DFT results

r2SCAN on HSE06 geometries run on monoclinic HfO2, Ni_i, charge +1, spin 1/2, about Ci symmetry, nucleus: Hf with 7 O at 2.03 to 2.28 Å, 4.72 Å from the atom with the most spin, mean of 2 alike (remark: hardly checked against measurements for such a metal; the isotropic part lacks core polarization) finished: A_iso(¹⁷⁷Hf) = -1.47 MHz, ¹⁷⁷Hf dipolar HFC A_dip (A∥ = A_iso + 2A_dip) = -0.01 MHz